{"compound": "the product complex of the gas-phase abstraction Pt(CH3)2(cod) + F → Pt(cyclo[CH2CH2CHCHCH2CHCHCH])(CH3)2 + HF", "system": "doublet; cod: 1,5-cyclooctadiene", "method": "ωB97M-V//ωB97X-D3(BJ)", "remark": "not checked against measurements", "enthalpy at 298 K relative to the separated reactants [kJ/mol]": -216.9}
{"compound": "reactant complex of the gas-phase oxidative addition IrCp(CO) + HBr → IrHCpBr(CO)", "system": "total spin 1", "method": "r2SCAN-D4//ωB97X-D3(BJ)", "remark": "not checked against measurements; strong spin-orbit coupling is left out", "enthalpy at 298 K relative to the separated reactants [kJ/mol]": -44.6}
{"compound": "product complex of the gas-phase ligand exchange Zr(N(CH3)2)4 + AlH3 → ZrH(N(CH3)2)3 + AlH2(N(CH3)2)", "system": "spin multiplicity 1", "method": "r2SCAN-D4//ωB97X-D3(BJ)", "remark": "not checked against measurements", "enthalpy at 298 K relative to the separated reactants [kJ/mol]": -170.3}
{"compound": "exit-channel complex of the gas-phase NbCl5 + Ga(CH3)3 → Nb(CH3)Cl4 + Ga(CH3)2Cl ligand exchange", "system": "spin multiplicity 1", "method": "r2SCAN-D4//ωB97X-D3(BJ)", "remark": "not checked against measurements", "enthalpy at 298 K relative to the separated reactants [kJ/mol]": -80.1}
{"compound": "reactant complex of the gas-phase reaction MoH2Cp2 + Si(OCH3)(OSiH3)3 → MoH(CH3O)Cp2 + SiH(OSiH3)3", "system": "singlet; second reactant: a molecular model of a methoxy group; surface modeled: silica", "method": "PBE0-D3(BJ)//ωB97X-D3(BJ)", "remark": "not checked against measurements", "enthalpy at 298 K relative to the separated reactants [kJ/mol]": -32.4}
{"compound": "product complex of the gas-phase protolysis Sc(acac)3 + HI → Sc(acac)2I + Hacac", "system": "singlet; Hacac: acetylacetone (enol), acac: acetylacetonate", "method": "PW6B95-D3(BJ)//ωB97X-D3(BJ)", "remark": "not checked against measurements", "enthalpy at 298 K relative to the separated reactants [kJ/mol]": -38.9}
{"compound": "reactant-side complex (gas-phase protolysis, Rh(NH2)F5 + NH3 → Rh(NH2)2F4 + HF)", "system": "doublet state", "method": "PW6B95-D3(BJ)//ωB97X-D3(BJ)", "remark": "not checked against measurements; spin-contaminated", "enthalpy at 298 K relative to the separated reactants [kJ/mol]": -125.3}
{"compound": "exit-channel complex of the protolysis Ta(CH3O)5(g) + HCl(g) → Ta(CH3O)4Cl(g) + CH3OH(g)", "system": "spin multiplicity 1", "method": "PW6B95-D3(BJ)//ωB97X-D3(BJ)", "remark": "not checked against measurements", "enthalpy at 298 K relative to the separated reactants [kJ/mol]": -97.9}
{"compound": "intermediate of the gas-phase protolysis Ti(N(CH3)2)2Cl2 + N2H4 → Ti(N(CH3)2)2(NH2NH)Cl + HCl", "system": "singlet electronic state, H still bonded to N and Ti newly bonded to N, no other reacting bonds present", "method": "PW6B95-D3(BJ)//ωB97X-D3(BJ)", "remark": "not checked against measurements", "enthalpy at 298 K relative to the separated reactants [kJ/mol]": -1.8}
{"compound": "reaction intermediate (ScBr3 + SiF2 → Sc(SiBrF2)Br2, insertion, gas phase)", "system": "S = 0, new bonds formed and old bonds not yet broken", "method": "PBE0-D3(BJ)//ωB97X-D3(BJ)", "remark": "not checked against measurements", "enthalpy at 298 K relative to the separated reactants [kJ/mol]": -97.9}
{"compound": "reactant-side complex (gas-phase protolysis, Sn(CH3O)2Cl2 + CH3OH → Sn(CH3O)3Cl + HCl)", "system": "spin multiplicity 1", "method": "PW6B95-D3(BJ)//ωB97X-D3(BJ)", "remark": "not checked against measurements", "enthalpy at 298 K relative to the separated reactants [kJ/mol]": -52.6}
{"compound": "product complex of the gas-phase protolysis Mo((CH3)3CN)2(N(CH3)2)2 + CH3OH → Mo((CH3)3CN)2(N(CH3)2)(CH3O) + HN(CH3)2", "system": "spin multiplicity 1", "method": "r2SCAN-D4//ωB97X-D3(BJ)", "remark": "not checked against measurements", "enthalpy at 298 K relative to the separated reactants [kJ/mol]": -64.7}